We ran rev-vdW-DF2 on Ru(C2H4)F4 adsorbed on Ru(0001) (remark: some starts fell apart, so it may be short-lived) and found that its sum of net atomic Bader charges over the adsorbate is -1.25 e, its change in work function due to adsorption of one adsorbate per 1.02 nm² is -0.34 eV and its harmonic ν_max of the adsorbate is 3137 cm-1.
When Si(NMe2)4 adsorbed on hydroxylated α-Al2O3(0001), with 15.3 bridging OH per nm² (undissociated, 0.73 molecules/nm²) is calculated with r²SCAN+rVV10, the adsorbate charge state from Bader charge analysis (net charge, electron gain negative) is 0.03 e and the vacuum-level change caused by the adsorbate is 0.16 eV.
We ran rev-vdW-DF2 on CH3CH2C on the Si-terminated (111) surface of NiSi2 and found that its sum of net atomic Bader charges over the adsorbate is -1.36 e, its change in work function due to adsorption of one adsorbate per 1.15 nm² is -0.22 eV and its harmonic ν_max of the adsorbate is 3002 cm-1.
We ran rev-vdW-DF2 on CH2CHCHC on Al/Sc-terminated Al3Sc(111) and found that its sum of net atomic Bader charges over the adsorbate is -2.39 e, its change in work function due to adsorption of one adsorbate per 1.16 nm² is -0.13 eV and its harmonic ν_max of the adsorbate is 3068 cm-1.
When HCl/fluorinated w-ZnO(10-10) (11.9 F nm⁻²) (undissociated, 0.75 molecules/nm²) is calculated with r²SCAN+rVV10 (remark: the surface is metastable, as it has a lower form; at best metastable, as a reacted form is lower in r2SCAN+rVV10), the adsorbate charge state from Bader charge analysis (net charge, electron gain negative) is 0.01 e and the vacuum-level change caused by the adsorbate is -0.05 eV.
We ran r²SCAN+rVV10 on AlMe2Cl adsorbed on bare amorphous HfO2 (undissociated, 0.84 molecules/nm²) (remark: one small patch, and a learned potential made the glass) and found that its adsorbate charge state from Bader charge analysis (net charge, electron gain negative) is 0.11 e and its vacuum-level change caused by the adsorbate is 0.32 eV.
When CHCHCCHCH adsorbed on Co/Si-terminated CoSi2(110) is calculated with rev-vdW-DF2, the sum of net atomic Bader charges over the adsorbate is -2.26 e, the change in work function due to adsorption of one adsorbate per 1.21 nm² is -0.58 eV and the harmonic ν_max of the adsorbate is 3047 cm-1.
We ran r²SCAN+rVV10 on SiMe2(NMe2)2 adsorbed on bare monoclinic WO3(001) (undissociated, 0.92 molecules/nm²) (remark: the gap nearly closes, so it's sensitive to the cell and method) and found that its adsorbate charge state from Bader charge analysis (net charge, electron gain negative) is 0.45 e, its vacuum-level change caused by the adsorbate is -1.54 eV and its absolute value of the Hirshfeld magnetic moment on the adsorbate is 0.41 Bohr magnetons.
We ran rev-vdW-DF2 on adsorbed CH3 on Rh(111) with preadsorbed CH2CHCH2 at 3.0 per nm² (cell cross-section 1.01 nm^2) and found that its sum of net atomic Bader charges over the adsorbate is -0.18 e, its work-function difference between the surface with and without the adsorbate is 0.09 eV and its harmonic ν_max of the adsorbate is 2996 cm-1.
When CoCp(CO) adsorbed on Al/Co-terminated CoAl(110) is calculated with rev-vdW-DF2, the sum of net atomic Bader charges over the adsorbate is -1.23 e, the change in work function due to adsorption of one adsorbate per 0.91 nm² is -0.66 eV and the harmonic ν_max of the adsorbate is 3152 cm-1.
When CH3CH2C(O)CHCHCHCH adsorbed on Co(0001) is calculated with rev-vdW-DF2, the sum of net atomic Bader charges over the adsorbate is -1.18 e, the change in work function due to adsorption of one adsorbate per 0.85 nm² is -1.16 eV and the harmonic ν_max of the adsorbate is 3013 cm-1.
We ran rev-vdW-DF2 on atomic O adsorbed on Mo(111) and found that its sum of net atomic Bader charges over the adsorbate is -1.13 e, its change in work function due to adsorption of one adsorbate per 1.2 nm² is -0.01 eV and its harmonic ν_max of the adsorbate is 473 cm-1.
When SiMe3Cl adsorbed on α-cristobalite SiO2(101) with 4.9 F per nm² (undissociated, 0.61 molecules/nm²) is calculated with r²SCAN+rVV10, the adsorbate charge state from Bader charge analysis (net charge, electron gain negative) is 0.03 e and the vacuum-level change caused by the adsorbate is -0.46 eV.
When Si adatom on Al-terminated Al3Ta(110) is calculated with rev-vdW-DF2, the sum of net atomic Bader charges over the adsorbate is -1.19 e, the change in work function due to adsorption of one adsorbate per 1.4 nm² is 0.05 eV and the harmonic ν_max of the adsorbate is 265 cm-1.
When MoO2Cl2(ads) on Si-terminated t-MoSi2(112) (O precoverage = 7.3 nm⁻²) (cell cross-section 1.24 nm^2) is calculated with rev-vdW-DF2 (remark: the surface itself rearranges; an adsorbed state may be short-lived; it may split as it lands; the layer has a lower arrangement that the search missed; may include a further rebuilding of the surface), the sum of net atomic Bader charges over the adsorbate is -2.91 e, the work-function difference between the surface with and without the adsorbate is 0.20 eV and the harmonic ν_max of the adsorbate is 710 cm-1.
We ran rev-vdW-DF2 on CCH2CH2C adsorbed on Ir(111) precovered with 5.8 O per nm² (1.03 nm² cell) and found that its sum of net atomic Bader charges over the adsorbate is -0.38 e, its work-function difference between the surface with and without the adsorbate is -0.85 eV and its harmonic ν_max of the adsorbate is 2988 cm-1.
When Ni(C2H5)Cl adsorbed on Al/Ni-terminated NiAl(110) is calculated with rev-vdW-DF2, the sum of net atomic Bader charges over the adsorbate is -1.00 e, the change in work function due to adsorption of one adsorbate per 0.94 nm² is -0.36 eV and the harmonic ν_max of the adsorbate is 2984 cm-1.
When TiF4 adsorbed on a bare TiSi2 (C54) (001) slab (undissociated, 0.64 molecules/nm²) is calculated with r²SCAN+rVV10 (remark: the thin slab distorts; the surface is metastable, as it has a lower form), the adsorbate charge state from Bader charge analysis (net charge, electron gain negative) is -0.73 e and the ΔΦ_ads is 0.73 eV.
When atomic Cl on AlN(0001) with a 3:1 mix of OH and H2O on the top-layer Al atoms (1.00/nm² coverage) is calculated with r²SCAN+rVV10 (remark: the slab has an unscreened polarization field; the surface is metastable, as it has a lower form; a bond of the surface opens), the adsorbate charge state from Bader charge analysis (net charge, electron gain negative) is -0.29 e, the vacuum-level change caused by the adsorbate is 0.50 eV and the absolute value of the Hirshfeld magnetic moment on the adsorbate is 0.61 Bohr magnetons.
When SiH3(NMe2) adsorbed on hydroxylated anatase TiO2(001), with 4.7 terminal OH per nm² (undissociated, 0.78 molecules/nm²) is calculated with r²SCAN+rVV10 (remark: the real surface's reconstruction is left out), the adsorbate charge state from Bader charge analysis (net charge, electron gain negative) is 0.32 e and the vacuum-level change caused by the adsorbate is -0.44 eV.
We ran r²SCAN+rVV10 on hexafluorobutadiene adsorbed on 4H-SiC(0001), with one OH on each top Si atom (undissociated, 1.02 molecules/nm²) (remark: an idealized termination) and found that its adsorbate charge state from Bader charge analysis (net charge, electron gain negative) is -0.01 e and its vacuum-level change caused by the adsorbate is 0.04 eV.
We ran rev-vdW-DF2 on RuH(PF3)4 adsorbed on Al-terminated RuAl(100) (remark: some starts fell apart, so it may be short-lived) and found that its sum of net atomic Bader charges over the adsorbate is -1.23 e, its change in work function due to adsorption of one adsorbate per 1.61 nm² is 0.71 eV and its harmonic ν_max of the adsorbate is 1678 cm-1.
We ran r²SCAN+rVV10 on SF6 adsorbed on Si(111), with one H on each top Si atom (coverage 0.87 per nm², intact) and found that its adsorbate charge state from Bader charge analysis (net charge, electron gain negative) is -0.03 e and its vacuum-level change caused by the adsorbate is -0.03 eV.
We ran r²SCAN+rVV10 on Me3Al adsorbed on Ge(100)-(2×1) terminated by one Cl on each dimer atom (undissociated, 0.78 molecules/nm²) (remark: at best metastable, as a reacted form is lower in r2SCAN+rVV10) and found that its adsorbate charge state from Bader charge analysis (net charge, electron gain negative) is 0.02 e and its vacuum-level change caused by the adsorbate is 0.19 eV.